- CdCoBr4, sheet, +1% biaxial strain in its plane: PBE largest spin moment on one atom 2.492 μB, energy relative to the unstrained cell 1.150 meV/atom, mean in-plane stress, positive in tension 0.406 N/m
- CoSb6S2 (P-62m): r²SCAN volume 24 Å³/atom
- PbTiO2S (P4mm, no. 99), at 20 GPa: PBE volume 14 Å³/atom
- MoReS4 (Pmma), -1.5% uniaxial strain along [010]: PBE+D3(BJ) lattice constant a 12.12 Å, lattice constant b 3.063 Å, lattice constant c 5.462 Å, density 6.723 g/cm³, mean distance to the nearest neighbour 2.388 Å, shortest distance from S to its first shell of neighbours 2.377 Å
- IrCoNiSi6 (I4mm): RPBE (remark: doubtful: it includes the strain energy of another functional's geometry) energy of formation -0.4 eV/atom
- VNbC2 (P-6m2, no. 187): r²SCAN (remark: doubtful: it includes the strain energy of another functional's geometry) energy of formation -0.2 eV/atom
- Sr2RhO2S2 (Imm2, no. 44), +1% biaxial strain in the (001) plane: PBE lattice constant a 4.059 Å, lattice constant b 4.586 Å, lattice constant c 14.25 Å, density 4.685 g/cm³, mean distance to the nearest neighbour 2.292 Å, shortest distance from Sr to its first shell of neighbours 2.379 Å
- Zr4AlN3 (P63/mmc, no. 194): PBE density 6.297 g/cm³, mean distance to the nearest neighbour 2.368 Å, lattice constant a 3.247 Å, lattice constant c 25.06 Å, mean distance from the Zr site to its first shell of neighbours 2.288 Å